DFT results

Within RPBE//rev-vdW-DF2, the reaction Mo(C6H6)* → Mo(cyclo[CCHCHCHCHCH])* + H* on Mo(321) (remark: this method puts whole depositions too far uphill) is found to have a reaction energy (each species adsorbed separately) of -0.37 eV. O vacancy in amorphous In–Ga–Zn–O with a cation ratio In:Ga:Zn of 2:3:1 (174-atom sample no. 3) was studied in HSE06 (relaxed in HSE06) (remark: a learned potential made the glass; not checked against measurements), where its long-range migration barrier from the deepest site (charge +2) equals 1.45 eV. C_Si substitutional defect at the coincidence-site interface of B20-type CoSi(001) and N-terminated TiN(111) (one solute atom per 1.15 nm², matched at 6:15 surface cells, rotated by 0°, TiN strained by 1.5% and -2.4%) was studied in PBEsol (remark: the same calculation in r2SCAN missed its lab check; an idealized interface, with no sites tried inside the TiN; the interface was relaxed in a higher electronic state), where its Rice-Wang change in the work of separation per solute atom (negative if embrittling) (solute on the TiN fracture surface) equals 1.61 eV. An O atom (bonded to 1 In and 2 Ga; 3.66 Å from the defect) at interstitial H (charge -1; as H on metal; nearest metals Zn at 1.8 Å, Zn at 2.0 Å, Ga at 2.0 Å, Ga at 2.8 Å and Zn at 3.1 Å) in a-InGaZnO4 cooled at a rate of 3 × 10¹² K/s was studied in LAK on r2SCAN geometries (remark: such values missed their lab check; a learned potential made the glass; usually not the lowest form at this charge), where its quadrupole coupling C_Q of ¹⁷O equals 5.27 MHz. A vacancy of Si in alpha-quartz SiO2 [P3221] (charge -3, spin 1/2, about C1 symmetry, nucleus: Si with 4 O at 1.57 to 1.66 Å, 3.75 Å from the atom with the most spin) was studied in r2SCAN on HSE06 geometries (remark: HSE06, which gave the structure, may spread the hole too far; the isotropic part lacks core polarization), where its isotropic ²⁹Si hyperfine coupling a equals -27.1 MHz and its axial ²⁹Si hyperfine coupling b (A∥ = a + 2b) equals -4.79 MHz. wurtzite-structure AlN containing 8.33 at.% strontium and 8.33 at.% silicon relative to total cations (stress-free, one quasi-random Al40Sr4Si4N48 cell) was studied in HSE06, where its static permittivity perpendicular to c (at fixed strain) equals 8.66 and its static permittivity along c (at fixed strain) equals 10.77. Within r2SCAN+rVV10, the reaction Si-O + HF → Si-F + H-O of one molecule with one Si-O bond in amorphous Al2SiO5 (mean over 2 typical bonds) (remark: barely checked against measurements; a learned potential made the glass; probably about 0.2 eV too low, to judge by coupled cluster on molecules; the search is unsure in glasses with a metal; the molecule may have easier ways to react; includes the molecule's move from another atom, where it may react more easily) is found to have an activation barrier (from the molecule's lowest state beside the bond) of 1.36 eV. The etch step HBr(g) → Br (on 1 Hf) + H (on 1 O) (HBr splitting its H-Br bond, starting over Hf and O) on hydroxylated m-HfO2(-111) with 2.3 terminal OH and 2.3 μ-OH per nm² (1.31 nm² cell) was studied in r2SCAN+rVV10, where its zero-point correction to the adsorption energy before reaction equals 0.04 eV and its zero-point correction to the reaction energy (from the separated reactants to the product) equals 0.18 eV. [Ga(C6H6O7)(H2O)4]⁺(aq) (octahedral, singlet, ligand bound by 1 alcohol O and 1 carboxyl O, protonated at carboxyl O ×2; ligand, in any protonation state: citrate) was studied in B3LYP-D4/C-PCM with no outer waters, where its O-H bond length of the most positive H equals 0.974 Å, its zero-point energy equals 607.9 kJ/mol and its coordination number of Ga equals 6. P migration by the interstitial mechanism in TiSi2 [Fddd] (at rest P takes a site of Si and pushes that atom out, with a the shortest axis and c the longest, in the fastest direction, along [100]) was studied in PBEsol + harmonic transition-state theory on rescaled r2SCAN geometries and vibrations (remark: not checked against measurements; a lower, broken-up form of the interstitial isn't counted; one saddle of the network is mostly a move of host atoms, with an assumed prefactor; an unconverged hop may be higher; the path seems to pass a lower site, so the real barrier is higher; most of the impurity would be trapped at vacancies, so a measured diffusivity would be lower), where its log10 of the diffusivity in m²/s (100 °C) equals -10.1, its log10 of the diffusivity in m²/s (400 °C) equals -9.2, its log10 of the diffusivity in m²/s (800 °C) equals -8.8, its activation energy of diffusion (Arrhenius slope at 400 °C) equals 0.14 eV and its log10 of the diffusion prefactor D0 in m²/s (400 °C) equals -8.1. The etch step (*Si)3SiBr + H(g) → Si-H-Si, with the radical bridging the two atoms whose bond has parted (H• breaking the Si-Si back bond) on Si(111), with one Br on each top Si atom (1.15 nm² cell) was studied in HSE06-D3(BJ)//r2SCAN+rVV10 (remark: not checked against measurements; its electronic state is in doubt), where its reaction energy (from the separated reactants to the product) equals -0.41 eV. Within PBEsol, iridium cluster containing 3 atoms, supported on tantalum(110) (unreacted with the surface) (remark: the same calculation in r2SCAN+rVV10 missed its lab check) is found to have an energy of the heaped or upright form less the flat-lying form of 3.78 eV.